Calculated properties

SrRh2SiGe (I4mm, #107) by HISS → lowest optical phonon at the zone centre (negative if imaginary) 133.6 cm⁻¹
Ta3B4 (tantalum boride) (Immm, #71), +1.5% uniaxial strain along [001] by OFR2 → density of states within about 0.2 eV of the Fermi level 0.263 states/eV per atom
AuCuBr6 (gold copper bromide) (R-3, #148), -1% biaxial strain in the (0001) plane by LDA → computed band gap 0.00 eV
cinnabar-type mercuric selenide (P3221, #154) by HSE06 → computed band gap 1.46 eV; vs measured: HgSe (F-43m): band gap = 0.0 eV (zero-gap material)
TaWIr6 intermetallic (P-6m2, #187) by LDA → density of states within about 0.2 eV of the Fermi level 0.481 states/eV per atom
MoCo6Ti5 intermetallic (Cmmm, #65) by r2SCAN → density of states within about 0.4 eV of the Fermi level 0.563 states/eV per atom, spin polarisation near the Fermi level 58.45 %, largest spin moment on one atom 1.537 μB
Y2W (I4/mmm), at 8 GPa by HSE03 (remark: without LO-TO splitting) → highest zone-center phonon 200 cm⁻¹
Y2Ni3AlGe4 (yttrium nickel aluminum germanide) (P-4m2, #115) by r²SCAN+rVV10 → volume 16.2 Å³ per atom